crystal	symmetry	case	functional	remark	result
diamond cubic Si	Fd-3m	Ta migration by the interstitial mechanism, path: the lowest for long-range travel, charge +1	hybrid DFT (HSE06)	the same calculation in r2SCAN missed its lab check	migration volume (positive if pressure raises the barrier) 12.6 Å³; slope of the migration barrier with tensile biaxial strain in the (001) plane (minimum over orientations) -141 meV/%; slope of the migration barrier with tensile biaxial strain in the (001) plane (maximum over orientations) -70 meV/%; slope of the migration barrier with tensile strain under uniaxial stress along [110] (minimum over orientations) -109 meV/%; slope of the migration barrier with tensile strain under uniaxial stress along [110] (maximum over orientations) 22 meV/%
the Σ7 (0001) twist grain boundary in hcp Ru	-	-	r2SCAN + Landauer transport	this method missed its lab check	specific resistance 0.627 fΩ m²; mean electron reflection probability 51.4 %; Landauer conductance per area 0.8195 ×10¹⁵ S/m²
cyclic surface species cyclo[CH(CH₂CH₃)CH₂CH₂CH₂CH₂] on the mixed cobalt/silicon-terminated CoSi₂(110) face	-	-	optB88-vdW//rev-vdW-DF2	the same calculation in rev-vdW-DF2 missed its lab check	adsorption energy (negative if bound) -0.81 eV; formation energy (against CH4(g) and H2(g)) 3.85 eV
single Ag atom on freestanding 1H-TaS₂ monolayer with one S vacancy in the top S layer	-	-	r2SCAN+rVV10 on rev-vdW-DF2 geometries	this method missed its lab check; noisy, as this method makes the sheet falsely magnetic	binding energy (at its deepest site, against the free atom, positive if bound) 2.74 eV; energy relative to the free atom (at the transition state for passing through) 1.10 eV; energy relative to an adatom on the pristine sheet (at its deepest site) -0.67 eV; energy relative to an adatom on the pristine sheet (at the transition state for passing through) 3.17 eV